Calculated properties

DFT-r2SCAN predicts that RhAsTe [No. 31] has a calculated band gap of 0.00 eV.
DFT-HSE06 gives GeOS [No. 26] a calculated band gap of 4.04 eV.
DFT-r2SCAN gives Ca2Rh9B6 [P6/mmm] a calculated band gap of 0.00 eV.
DFT-r2SCAN gives SrCdTl [Pnma] a calculated band gap of 0.00 eV.
DFT-r2SCAN gives Ta$_{3}$WC$_{4}$ [No. 221] a calculated band gap of 0.00 eV.
HSEsol gives ZnGaBS$_{4}$ [No. 82] a calculated band gap of 3.04 eV.
r2SCAN+U gives Co3ScSnO8 [R-3m] (no spin) a calculated band gap of 2.29 eV.
DFT-r2SCAN predicts that YIrBe [Pnma] has a calculated band gap of 0.00 eV.